DFT results

tungstenite (tungsten disulphide) in #194, vacancy–H defect pair ($\mathrm{V_{S}}$–$\mathrm{H_{i}}$), 2H polytype, at the measured lattice, charge +1, atom: S with 3 W at 2.39 to 2.41 Å, 4.0 Å from the defect | PBEsol ΔSCF on r2SCAN geometries (remark: such values missed their lab check, which had only other elements) | core-level S 2p binding-energy shift (relative to the perfect crystal): 0.48 eV
c-silicon, S–Sn defect pair ($\mathrm{S_{Si}}$–$\mathrm{Sn_{Si}}$), charge +2, atom: S with 3 Si at 2.38 to 2.39 Å and 1 Sn at 2.69 Å, part of the defect | r2SCAN ΔSCF (remark: such values missed their lab check, which had only other elements; one k-point can split like atoms by about 0.3 eV; less sure, as charge may have moved towards the hole) | core-level S 2p binding-energy shift (relative to S on Si's site at charge 0): 1.23 eV | final-state (screening) part of the S 2p shift (relative to S on Si's site at charge 0): 0.16 eV
molybdenite (molybdenum disulphide) in #194, O–H defect pair ($\mathrm{O_{S}}$–$\mathrm{H_{i}}$), 2H polytype, at the measured lattice, charge +1, atom: S with 3 Mo at 2.39 to 2.41 Å, 4.2 Å from the defect | PBEsol ΔSCF on r2SCAN geometries (remark: such values missed their lab check, which had only other elements) | core-level S 2p binding-energy shift (relative to the perfect crystal): 0.41 eV
m-hafnia, C–S defect pair ($\mathrm{C_{O}}$–$\mathrm{S_{O}}$), charge -2, on the O site with 4 Hf at 2.14 to 2.25 Å and the O site with 3 Hf at 2.04 to 2.14 Å, atom: S with 5 Hf at 2.37 to 3.16 Å and 8 O at 2.68 to 3.03 Å, part of the defect | HSE06 ΔSCF on r2SCAN geometries (remark: such values missed their lab check, which had only other elements) | core-level S 2p binding-energy shift (relative to S on O's site at charge 0): -0.40 eV
α-quartz silicon dioxide, F–S defect pair ($\mathrm{F_{O}}$–$\mathrm{S_{O}}$), charge -1, atom: S with 2 Si at 2.03 to 2.30 Å and 1 O at 2.62 Å, part of the defect | PBEsol ΔSCF on r2SCAN geometries (remark: such values missed their lab check, which had only other elements) | core-level S 2p binding-energy shift (relative to S on O's site at charge 0): -2.07 eV